First-principles data

When KAlMo2O8 (space group P-3m1) is calculated with PBE (remark: doubtful), the hole mass (harmonic mean over directions) is 2.740 m_e.
When Hf2S3Se (space group P3m1) (+3% equibiaxial strain in (0001)) is calculated with PBE, the hole mass (harmonic mean over directions) is 0.647 m_e.
We ran PBEsol on LaAgTi2O6 (space group P4/mmm) (+2.4% biaxial strain in the (001) plane) (remark: doubtful) and found that its hole mass (harmonic mean over directions) is 1.577 m_e.
When zirconium titanate (ZrTiO4) (space group Cmmm) (-0.5% equibiaxial strain in (001)) is calculated with PBEsol, the hole mass (harmonic mean over directions) is 1.946 m_e, the energy relative to the unstrained cell is 0.760 meV/atom and the mean in-plane stress, positive in tension is -1.804 GPa.
When InScAl4N6 (space group P3m1) is calculated with PBEsol, the hole mass (harmonic mean over directions) is 0.805 m_e.
When CuBiF4 (space group R-3m) (at 10 GPa) is calculated with LAK (remark: doubtful), the hole mass (harmonic mean over directions) is 5.951 m_e.
We ran PBE on a two-dimensional crystal of ZrSn2S5Se and found that its hole mass (harmonic mean over directions) is 0.377 m_e.
We ran PBE on CdZnS2 (space group R3m) (+3.38% shear strain between [11-20] and [1-100]) and found that its hole mass (harmonic mean over directions) is 0.362 m_e, its energy relative to the unstrained cell is 2.096 meV/atom and its shear stress is 0.866 GPa.